{"compound": "Sn3GeSe8", "space_group": "P2/m", "system": "+2% uniaxial strain along [100]", "method": "PBE+D3(BJ)", "atomic volume [Å^3/atom]": 24.9}
{"compound": "hafnium titanate", "space_group": "P21/m", "method": "GGA-PBEsol", "remark": "doubtful", "reciprocal of the direction-averaged inverse hole effective mass [m_e]": 1.575}
{"compound": "211 MAX phase vanadium aluminium carbide", "system": "+2% biaxial strain in the (0001) plane, other dimensions held", "method": "GGA-PBE", "electronic DOS in a window of about ±0.2 eV centered on the Fermi energy [states/eV per atom]": 0.606, "energy difference ΔE with respect to the unstrained lattice [meV/atom]": 11.32, "avg. in-plane stress (+ = tension) [GPa]": 7.430}
{"compound": "HfZrTi2O8", "space_group": "Imm2", "system": "+1.6% biaxial strain in the (001) plane", "method": "MACE-MPA-0 (machine-learned potential)", "energy difference ΔE with respect to the unstrained lattice [meV/atom]": 5.719, "avg. in-plane stress (+ = tension) [GPa]": 4.717}